First-principles data

With evGW0@PBEsol, we obtain for triclinic H6Cd2SeSBr6 (P1) a calculated band gap of 4.47 eV.
Calculations on monoclinic Mn6In3GaAl2 (Cm) with PBEsol yield an enthalpy of formation of 0.06 eV/atom.
Calculations on orthorhombic Ga4Al2As5P (C222) with PBEsol yield a D_calc of 4.587 g/cm³, an average nearest-neighbor distance of 2.419 Å, a length of lattice vector a of 5.628 Å, a b-axis lattice constant of 16.88 Å, a c of 5.628 Å and a mean bond length at the P site for 4-fold coordination of 2.379 Å.
Calculations on a cobalt atom occupying a nickel lattice site (Co_{Ni}) in cubic MoPtNi4 (F-43m) (1 out of 16) with r2SCAN+rVV10 yield a DOS within ~0.4 eV of E_F of 0.929 states/eV per atom.